Calculated properties

formula & space group & system & method & remark & specific surface energy [J m-2] \\
\hline
KScW$_2$O$_8$ (potassium scandium tungstate) & P$\bar{3}$m1, #164 & (10$\bar{1}$2) face & r2SCAN+rVV10 & - & 0.46 \\
In$_4$GeSb$_2$Te (102) & I$\bar{4}$2m, #121 & - & r2SCAN+rVV10 & - & 0.57 \\
NiMnO$_2$(OH) & Cmc2$_1$, #36 & (001) face & DFT-r2SCAN & may be polar & 1.20 \\
Hf$_2$Zn (116) & I4/mmm, #139 & - & DFT-r2SCAN & - & 2.08 \\